Simulation summary

formula, functional, remark, result
P63/mmc Ti2GaN(0001) on Pnma Cr3C(010), r2SCAN+rVV10, -, work per unit area to separate the interface into two free surfaces 5.93 J m⁻²; shortest nearest-neighbour distance across the interface 2.49 angstrom; V_CPD 0.15 eV
HfGe2/AlGaN2(000-1) metal-semiconductor junction, r2SCAN with HSE06 band edges, this method failed its lab check, φBn 2.09 eV; φBp 2.09 eV